Calculations on LaMo6S8 (R-3) (r2SCAN structure) with PBEsol + Boltzmann transport with a constant mean free path (remark: not checked against measurements) yield a transverse orbital magnetoresistance Δρ/ρ (averaged over three axes, with field times mean free path at 100 T nm) of 1.4 %, a transverse orbital magnetoresistance Δρ/ρ (averaged over three axes, with field times mean free path at 1000 T nm) of 37 %, a longitudinal orbital magnetoresistance Δρ/ρ (averaged over three axes, with field times mean free path at 100 T nm) of 0.59 % and a longitudinal orbital magnetoresistance Δρ/ρ (averaged over three axes, with field times mean free path at 1000 T nm) of 19 %.